{"compound": "methylated a-SiO2 representing SiOCH, with surface densities of 2.8 nm⁻² for Si-CH3 and 1.4 nm⁻² for OH", "system": "reaction HCOOH → CH2O2(CH3)* (in which the surface's Si-C bond parts, with what it took from the surface in brackets), cell footprint 1.45 nm²", "method": "optB88-vdW//r²SCAN+rVV10", "remark": "r2SCAN+rVV10 missed its lab check on barriers; one patch of a glass that a learned potential made; the slab may have a lower form", "surface reaction barrier starting from the adsorbed state [eV]": 3.23, "apparent activation energy relative to the separated reactants [eV]": 2.38}
{"compound": "cubic AsB", "space_group": "F-43m", "system": "Fe on the B site, 1E20 defects/cc, defect charge +1, free-carrier scattering off", "method": "r²SCAN + T-matrix and Boltzmann transport", "remark": "this method missed its lab check on dopants that give free carriers", "mean phonon-defect scattering rate at 1.5 THz (force-constant perturbation only) [ns⁻¹]": 0.19, "mean phonon-defect scattering rate at 2 THz (force-constant perturbation only) [ns⁻¹]": 0.62, "mean phonon-defect scattering rate at 3 THz (force-constant perturbation only) [ns⁻¹]": 3.7, "mean phonon-defect scattering rate at 4 THz (force-constant perturbation only) [ns⁻¹]": 50, "mean phonon-defect scattering rate at 6 THz (force-constant perturbation only) [ns⁻¹]": 56, "mean phonon-defect scattering rate at 8 THz (force-constant perturbation only) [ns⁻¹]": 28}
{"compound": "cubic NiSi2", "space_group": "Fm-3m", "system": "free-standing 0.62 nm thick (111) film, conduction along [10-1] at 300 K, slab of 6 atomic layers cleaved to leave Si 0.78 Å above the underlying Ni plane on each face, ordered array of 8 O adatoms per nm² on the upper face", "method": "RPBE on rescaled r²SCAN geometries", "remark": "not checked against measurements", "ballistic conductance per width G/W at -0.2 eV relative to the Fermi level [G₀/nm]": 2.98, "ballistic conductance per width G/W at -0.1 eV relative to the Fermi level [G₀/nm]": 3.08, "ballistic conductance per width G/W at +0.1 eV relative to the Fermi level [G₀/nm]": 4.69, "ballistic conductance per width G/W at +0.2 eV relative to the Fermi level [G₀/nm]": 6.71}
{"compound": "a-InGaZnO4 model prepared by cooling at 270 K/ps", "system": "Zn atom (bonded to 5 O; to 6 O without the defect; 3.54 Å from the defect) at interstitial H (charge -1; as H on metal; nearest metals Zn at 1.6 Å, Ga at 2.4 Å, Ga at 2.6 Å, Zn at 3.3 Å and Zn at 3.4 Å)", "method": "r2SCAN", "remark": "such values missed their lab check; a learned potential made the glass; usually not the lowest form at this charge; includes a lasting rearrangement of the glass", "C_Q (e²qQ/h) of ⁶⁷Zn [MHz]": 13.1, "asymmetry ηQ of the quadrupole coupling tensor": 0.65}
{"compound": "otherwise H-passivated (110) surface of Si", "system": "band of the Si-H stretch of SiH bonded to three Si (one mode per cell) at the reacting site after the step Si2H5* → SiH* + SiH4(g) (at two bonded surface atoms (Si-Si2H5 and Si-H)), cell covering 1.3 square nanometres", "method": "r²SCAN+rVV10", "remark": "the product may have lower forms", "ω_harm [cm⁻¹]": 2186, "anharmonic wavenumber estimated from a Morse potential [cm⁻¹]": 2107, "harmonic wavenumber with deuterium substituted for hydrogen [cm⁻¹]": 1572}
{"compound": "an isolated pair of neutral Si and Sc atoms", "system": "lowest electronic state found, head-on collision, by centre-of-mass energy", "method": "scalar-relativistic PBE0", "remark": "not checked against measurements", "distance of closest approach r0 at E = 1000 eV [angstrom]": 0.4348, "distance of closest approach r0 at E = 3000 eV [angstrom]": 0.2785}
{"compound": "parallel bilayer InSe with AbbA BccB stacking", "system": "strain: +4% biaxial, stacking order: bottom → top, anions: uppercase", "method": "rev-vdW-DF2 with spin-orbit coupling", "remark": "not checked against measurements", "E_VBM relative to the top-surface vacuum level, at k = Γ + 0.20(K − Γ) [eV]": -5.674, "VBM weight on layer 1 from the bottom [%]": 52, "VBM weight on layer 2 from the bottom [%]": 48, "CBM energy at the Γ point referenced to the top-surface vacuum level [eV]": -5.303, "share of the CBM partial charge density in layer 1 from the bottom [%]": 46, "share of the CBM partial charge density in layer 2 from the bottom [%]": 54}
{"compound": "orthorhombic PtY2", "space_group": "Pnma", "system": "r2SCAN-optimized geometry with lattice parameters b < a < c", "method": "HSE06 + Boltzmann transport with a constant relaxation time", "remark": "the same calculation in r2SCAN missed its lab check on Hall coefficients for a constant mean free path; so anisotropic that a polycrystal's value can lie far from the mean", "normal Hall coefficient at 295 K (low field along a, negative for n-type conduction) [×10⁻¹⁰ m³/C]": -2.30, "ordinary Hall effect (OHE) coefficient in a weak b-axis magnetic field at 295 K (negative for electrons) [×10⁻¹⁰ m³/C]": -9.02, "initial slope dρ_H/dB of the ordinary Hall resistivity at 295 K for B ∥ c (negative if electron-like) [×10⁻¹⁰ m³/C]": 1.84, "295 K ordinary Hall coeff. (low field, avg. over directions, − for electrons, + for holes) [×10⁻¹⁰ m³/C]": -3.16}
{"compound": "one Cr atom on substrate-free monolayer 1H-MoS2 with a Mo-centred vacancy including three of its first-shell S atoms (cut from the top face)", "system": "adsorption minimum, atom coming from beneath the sheet", "method": "r²SCAN+rVV10", "net atomic charge of Cr from Bader analysis [e]": 0.96, "local magnetic moment on the Cr atom from Hirshfeld partitioning [μB]": 2.81, "net spin moment [μB]": 2, "shortest Cr–S distance d_min [angstrom]": 2.26, "shortest Cr–Mo distance d_min [angstrom]": 2.90}
{"compound": "V_O + S near the interface of a-HfO2 on a-InGaZn4O7", "system": "d_int = 0.2 Å (in a-HfO2, from interface #1)", "method": "HSE06", "remark": "one site in one model; includes a wider rearrangement of the stack; this method missed its lab check", "trap energy ET − EV for the +4/0 transition, with respect to the a-InGaZn4O7 valence band [eV]": 2.35}
{"compound": "CH2C(CH)CH2(ads) → CH2C(C)CH2(ads) + H(ads) on Al-terminated θ-phase CuAl2(001)", "method": "r²SCAN+rVV10//rev-vdW-DF2", "remark": "the same calculation in rev-vdW-DF2 missed its lab check; the surface itself rearranges", "Ea from the adsorbed reactant [eV]": 1.79}
{"compound": "amorphous In-Ga-Zn oxide (In:Ga:Zn = 1:3:2)", "system": "H on metal at interstitial H (charge -1)", "method": "r2SCAN", "remark": "such values missed their lab check, which had only other elements; a learned potential made the glass; some sites aren't minima in HSE06; some sites include a lasting rearrangement of the glass; most sites probably have a lower form", "size of the quadrupole coupling C_Q of ²H (mean over the 8 sites where it's bonded to 1 In and 1 Zn) [MHz]": 0.053, "size of the quadrupole coupling C_Q of ²H (mean over the 3 sites where it's bonded to 2 Zn) [MHz]": 0.069}
{"compound": "gaseous trimethylindium (InMe3)", "system": "C atom (bonded to 3 H and In; one of 3 alike), single molecule in vacuum", "method": "r²SCAN on r²SCAN+rVV10 geometries", "ground-state QTAIM charge of C [e]": -0.38, "final-state partial charge on C from Bader analysis, including the charge of the core hole [e]": -1.20}
{"compound": "gaseous MoO2(NH2)2", "system": "name: diamidodioxomolybdenum", "method": "ωB97M-V//ωB97X-D3(BJ)", "N 2p contribution to the orbital from which the electron is removed in vertical ionisation [%]": 93, "O 2p contribution to the orbital from which the electron is removed in vertical ionisation [%]": 6, "RMS radius of the orbital vacated by vertical ionization [angstrom]": 1.9}
{"compound": "adsorbate-free (111) surface of CoSi2 with Si/Co/Si as its top three atomic layers", "system": "surface Co atom (bonded to 7 Si, and to Cl of the adsorbate; 0.5 Å below the adsorbate-free surface's top heavy atom; one of 2 alike) beside reacted SOCl2 (split into OS (on Co and Si) and 2 × Cl (on Co and Si)), surface concentration Γ = 0.91 nm⁻²", "method": "r²SCAN ΔSCF on r²SCAN+rVV10 geometries", "remark": "its lab check passed, but had no case like this; its calibration, in a metal, may not carry over; other products may be lower", "EB(Co 2p3/2) (EF = 0, calibrated to one experimental line) [eV]": 778.28}
{"compound": "the gas-phase dissociation n-C3F7OCF=CF2 → n-C3F7 + CF2CFO", "system": "parent molecule: perfluoro(propyl vinyl ether)", "method": "PBE0-D3(BJ)//ωB97X-D3(BJ)", "remark": "not checked against measurements", "D_0 [eV]": 1.90}
{"compound": "gas-phase reaction Cu(nacnac)(thf) → Cu(nacnac) + THF", "system": "nacnac: N,N'-dimethyl-2,4-pentanediiminato, thf: tetrahydrofuran", "method": "a collision-limit estimate on r²SCAN-D4//PBE0-D3(BJ)", "remark": "not checked against measurements", "log₁₀ of the upper-bound high-pressure-limit rate coefficient in s⁻¹ at 200 °C": 12.9}
{"compound": "the reaction Rh(CH3C(O)CHC(CH2)O)(CO)2* → Rh(CO)2* + CH3C(O)CHC(CH2)O* on Si-terminated MnP-type RhSi(011) (axes b < a < c)", "method": "optB88-vdW//rev-vdW-DF2", "remark": "the same calculation in rev-vdW-DF2 missed its lab check; only an estimate, as no saddle converged", "Ea from the adsorbed reactant [eV]": 0.04}
{"compound": "Br atom transfer from adsorbed TaBr2 to the Al-terminated Al3Ta(110) surface, leaving TaBr*", "method": "optB88-vdW//rev-vdW-DF2", "remark": "the same calculation in rev-vdW-DF2 missed its lab check", "Ea from the adsorbed reactant [eV]": 0.62}
{"compound": "gaseous SnBr3I", "system": "name: tribromoiodotin", "method": "r²SCAN-D4//ωB97X-D3(BJ)", "remark": "not checked against measurements", "ionization energy without geometry relaxation [eV]": 9.68, "adiabatic ionization potential [eV]": 9.59, "adiabatic electron affinity [eV]": 2.82}
{"compound": "ZrO2 (polar orthorhombic Pca2₁) doped with Gd on 18.8% of the cation sublattice and charge-balanced by vacancies on 4.69% of O sites", "system": "fully relaxed (zero stress), one Zr26Gd6O61 SQS realization, single ferroelectric domain, Voigt axes 1 ∥ long lattice vector and 3 ∥ P counted from fluorite", "method": "r2SCAN", "remark": "not checked against measurements; the polar phase is strongly distorted; a more distorted form of the stress-free polar phase is lower; linear only in small strains", "C11 [GPa]": 294, "C22 [GPa]": 362, "C33 [GPa]": 358, "C23 [GPa]": 127, "C13 [GPa]": 93, "C12 [GPa]": 122}
{"compound": "monoclinic HfO2", "space_group": "P21/c", "system": "interstitial Co, charge +2, spin 1/2, about Ci symmetry, nucleus: O with 4 Hf at 2.16 to 2.27 Å, 2.61 Å from the atom with the most spin, mean of 2 alike", "method": "r²SCAN on HSE06 geometries", "¹⁷O NQCC [MHz]": 1.19, "local spin population from Voronoi analysis [electrons]": 0.029}
{"compound": "Cr3Si-type Mo3Sn", "method": "PBEsol", "remark": "not checked against measurements", "squared Drude plasma energy [eV²]": 28.0}
{"compound": "hexagonal CW", "space_group": "P-6m2", "system": "vacancy-assisted Mo migration, substitutional on the W site, paired with a W vacancy, chemical potentials limited by the elemental phases or spontaneous vacancy formation, competing compounds neglected", "method": "optB86b-vdW on r²SCAN geometries", "remark": "the same calculation in r2SCAN missed its lab check; diffusion in real samples may be far faster", "activation energy of diffusion with equilibrium vacancies, W-rich [eV]": 10.45, "activation energy of diffusion with equilibrium vacancies, C-rich [eV]": 9.95}